Within r²SCAN+rVV10 with HSE06 band edges, Cu3Au(111) on a HfO2(001) (tetragonal zirconia structure) substrate is found to have a barrier height Φ_Bn of 1.84 eV. Within an estimate of the branch point (r²SCAN+rVV10), In3ClF2 (R3) is found to have a branch-point energy relative to the valence band maximum of 0.06 eV. Within r²SCAN+rVV10, HfTi3N4 (Cmmm) is found to have a work of adhesion to sapphire(0001) (r2SCAN+rVV10) of 2.07 J/m^2. the (1 1 1) TaNb6W3 surface (P2_1/m) was studied in r²SCAN, where its work function φ equals 3.8 eV. KLaO2 (R-3m) (partner: Al(111)) was studied in r²SCAN, where its adhesion work on the Al(111) surface (r2SCAN meta-GGA) equals 0.13 J/m^2, its r2SCAN wetting ratio with Al(111) equals 0.07 and its interfacial energy with Al(111) (r2SCAN) equals 1.43 J/m^2. Within r²SCAN+rVV10, Ni(111) on a CuAlO2(01−12) (delafossite structure) substrate is found to have an interfacial distance of 2.00 Å. the (1 0 0) thallium monosulfide surface (Fm-3m) was studied in r²SCAN, where its surface energy per unit area equals 0.2 J/m^2. Within r²SCAN+rVV10, F-43m AlP(110) on an Ia-3 Ho2O3(110) substrate is found to have an interfacial work of separation of 2.12 J/m^2, a shortest interfacial contact distance of 1.79 Å and an interface dipole Δ of 3.21 eV. Within r²SCAN, the (11-20) NbW9 surface (R-3m) is found to have a surface energy per unit area of 3.5 J/m^2. the In0.25Ga0.75As0.3125Sb0.6875–In0.5625Al0.4375As0.5Sb0.5 heterointerface, pseudomorphic on InAs(001) was studied in HSE06 with spin–orbit coupling, where its conduction-band offset (second layer minus the first layer) equals 0.261 eV, its valence-band offset (first layer minus the second layer) equals 0.321 eV, its computed band gap of the first layer equals 0.336 eV and its computed band gap of the second layer equals 0.919 eV. 1L-BiTeI/1L-MoSi2N4 was studied in r²SCAN+rVV10, where its interfacial binding energy (E_b) equals 14.2 meV/Å^2, its interlayer distance equals 3.51 Å and its interface dipole Δ equals 0.0813 eV. Within r²SCAN, the (11-21) Y3NiIr2Al3 surface (P-62m) (spin-unpolarized) is found to have a surface energy per unit area of 1.4 J/m^2. BaC6 (P6_3/mmc) was studied in r²SCAN, where its cell volume per atom equals 12 Å3/atom. a film of I4/mmm In(110) on Fmmm Cs2P3(111) was studied in r²SCAN+rVV10 with HSE06 band edges (remark: this method failed a lab check: a barrier's change between two metals on one substrate), where its barrier height Φ_Bn equals 1.08 eV and its barrier height Φ_Bp equals 0.309 eV. Within r²SCAN+rVV10, P6/mmm LaGa2(0001) on a Fm-3m LiCl(100) substrate (remark: this method failed a lab check: work of separation) is found to have an interfacial work of separation of 0.389 J/m^2. Within r²SCAN+rVV10, P4_2/mnm MgF2(100) on an Immm CsS(011) substrate is found to have an interfacial work of separation of 0.166 J/m^2, a shortest interfacial contact distance of 3.04 Å and an interface dipole Δ of 0.328 eV. Within r²SCAN, Zr8Te (P-6m2) is found to have a net spin moment of 0.1 μB per atom. Within r²SCAN+rVV10, Amm2 KNbO3(010) on a Pnma CaSnO3(001) substrate is found to have an interfacial work of separation of 2.57 J/m^2, a shortest interfacial contact distance of 2.05 Å and an interface dipole Δ of 0.152 eV. Within r²SCAN+rVV10, Ti(0001) on an YF3(001) (β-YF3 structure) substrate (remark: this method failed a lab check: a work of adhesion's change between two substrates) is found to have an interfacial work of separation of 1.47 J/m^2, a work of adhesion W_ad (at most 2γ_metal) of 1.47 J/m^2 and an angle of contact of 113 degrees. I4/mmm In(101) on F-43m ZnSe(110) was studied in r²SCAN+rVV10 with HSE06 band edges (remark: this method failed a lab check: a barrier's change between two metals on one substrate), where its barrier height Φ_Bn equals 0.987 eV and its barrier height Φ_Bp equals 1.35 eV. Measurements on In on ZnSe find a Schottky barrier for electrons of 0.91 eV (300 K, n-type, highest reported value). Within r²SCAN+rVV10, Pnma Pd3B(001) on a Pmc2_1 AlGaN2(100) [wurtzite (11-20)] substrate, lattice match 3 (remark: this method failed a lab check: work of separation) is found to have an interfacial work of separation of 2.42 J/m^2. Within r²SCAN, Ti2AlN on ZnS(110) is found to have an interfacial energy γ of -0.894 J/m^2. Within r²SCAN+rVV10 with HSE06 band edges, P63/mmc YCuO2(10-10) on C2/c SrSiO3(100), fit 2 is found to have a valence-band offset (film minus the substrate) of 2.47 eV and a conduction-band offset (film minus the substrate) of -0.0577 eV. Within r²SCAN+rVV10, Fm-3m SrF2(111) on a P-3m1 La2O3(0001) substrate, lattice match 3 is found to have an interfacial work of separation of 0.455 J/m^2, a shortest interfacial contact distance of 2.38 Å and an interface dipole Δ of -0.227 eV.